Simulation summary

Task: estimate the r²SCAN ΔSCF result for a Zn atom (neighbours O at 1.89, 1.90 and 1.97 Å; H at 1.84 Å; nearest metal Zn at 2.80 Å; 1.84 Å from the defect) at an O vacancy holding two H (charge +2; as one H on metal and a hydroxyl; the missing O was bonded to 1 In and 3 Zn; nearest metals Zn at 1.9 Å, In at 1.9 Å, Zn at 2.0 Å, Zn at 3.1 Å and Zn at 3.2 Å) in reduced-density amorphous InGaZnO4 (ρ = 4.75 g cm⁻³) (remark: not checked against measurements; a learned potential made the glass; without the cell's charged background, about 0.2 eV higher per unit of positive charge).
Answer: core-level Zn 2p binding-energy shift (relative to its element's mean in the defect-free film) 0.03 eV